Computed values

r²SCAN+U run on Mn2(SO4)3 in P1 finished: formation enthalpy = -1.66 eV atom⁻¹; vs experimental value: Mn2(SO4)3 (phase not stated): formation enthalpy -666.9 kcal/mol (298 K)
DFT-r2SCAN run on Cs₂CuHgO₃ in #74 finished: formation enthalpy = -0.95 eV atom⁻¹
DFT-r2SCAN run on RbK₂AlF₆ in #225 finished: formation enthalpy = -3.37 eV atom⁻¹
DFT-PBE run on Ni2Si3P in Pn-3m finished: formation enthalpy = -0.26 eV atom⁻¹
DFT-r2SCAN run on Sr₂BiNiO₆ in #87 finished: formation enthalpy = -1.85 eV atom⁻¹
DFT-r2SCAN run on KNaFeO(PO₄) in #11 finished: formation enthalpy = -2.21 eV atom⁻¹
DFT-r2SCAN run on Mg₂MnCuSi₂ in #129 finished: formation enthalpy = -0.20 eV atom⁻¹
DFT-r2SCAN run on RhAsS in #29 finished: formation enthalpy = -0.74 eV atom⁻¹
r²SCANh run on Sr₂NbO₃N in #4 finished: formation enthalpy = -2.70 eV atom⁻¹
r²SCAN+rVV10 run on Li2UF8 in P-1, no spin finished: formation enthalpy = -3.38 eV atom⁻¹
DFT-r2SCAN run on FeOF in I41md finished: formation enthalpy = -2.06 eV atom⁻¹
DFT-r2SCAN run on ZnThO3 in Pnma finished: formation enthalpy = -3.01 eV atom⁻¹
DFT-r2SCAN run on TaCoB in #62, NSP calculation finished: formation enthalpy = -0.57 eV atom⁻¹
DFT-HSE06 run on LuOBr in P4/nmm finished: formation enthalpy = -3.01 eV atom⁻¹
DFT-r2SCAN run on V₃Ni₃BeSi₂ in #189 finished: formation enthalpy = -0.45 eV atom⁻¹
r²SCAN+U run on MnSnWO₆ in #102 finished: formation enthalpy = -2.08 eV atom⁻¹